{"compound": "CaGe2As2", "space_group": "C2/m", "method": "SCAN+rVV10", "mean density of states in a window of roughly ±0.4 eV centred on E_F [states/eV per atom]": 0.081}
{"compound": "BaCdPH", "space_group": "P63mc", "method": "DFT (PBEsol)", "Hill shear modulus [GPa]": 33.74, "Young's modulus (Voigt–Reuss–Hill average) [GPa]": 82.63, "elastic constant C11 [GPa]": 99.32, "elastic constant C12 [GPa]": 32.76, "elastic constant C13 [GPa]": 28.13}
{"compound": "YGaV2O8", "space_group": "I-4, no. 82", "method": "TASK", "theoretical energy gap [eV]": 2.68}
{"compound": "BeCdGe2Sb4", "space_group": "I-4, no. 82", "method": "SevenNet-0 (machine-learned potential)", "elastic constant C44 [GPa]": 7.91, "Poisson's ratio (Voigt–Reuss–Hill average)": 0.422, "longitudinal sound speed in the polycrystalline material [km/s]": 3.131, "transverse wave speed c_T in a polycrystalline solid [km/s]": 1.148, "Debye temperature from elastic constants [K]": 125.2}